Simulation summary

According to r2SCAN meta-GGA, S in place of Al at the coincident-lattice interface between the Al-terminated (001) face of θ-CuAl2 and the Ta-terminated (0001) face of WC-type TaN (substituting on the most open Al site, one solute atom per 1.08 nm², matched at 3:15 surface cells, rotated by 15°, TaN strained by 0.1% and -3.7%) (remark: not checked against measurements; an idealized interface, with no sites tried inside the TaN) has a segregation energy from a substitutional site in bulk CuAl2 (negative if bound) of -0.51 eV.
According to r2SCAN meta-GGA, Mo-for-Cu substitution at the coincidence-site-lattice interface of θ-CuAl2(001) (Al-terminated) and α-quartz SiO2(0001) (O-terminated) (substituting for Cu 2.2 Å from the interface plane, one solute atom per 1.08 nm², matched at 3:5 surface cells, rotated by 15°, SiO2 strained by 3.5% and -0.4%) (remark: not checked against measurements; an idealized interface, with no sites tried inside the SiO2; the partner has distorted) has a segregation energy from a substitutional site in bulk CuAl2 (negative if bound) of -0.26 eV.
According to r²SCAN+rVV10, Co substituting for Al at the coincidence interface of Al-terminated θ-CuAl2(001) with two sheets of graphene (substituting on the most open Al site, one solute atom per 1.08 nm², matched at 3:20 surface cells, rotated by 15°, graphene strained by 3.5% and -0.4%) (remark: not checked against measurements; an idealized interface, with no sites tried inside the graphene) has a segregation energy from a substitutional site in bulk CuAl2 (negative if bound) of -0.09 eV.
At the r2SCAN meta-GGA level, Ge on the Cu site at the (101)[010] symmetric tilt grain boundary in θ-CuAl2 (substituting for Cu on the boundary plane, one solute atom per 0.92 nm²) (remark: not checked against measurements; a lower structure of the clean boundary exists) shows a segregation energy from a substitutional site in bulk CuAl2 (negative if bound) of -0.08 eV.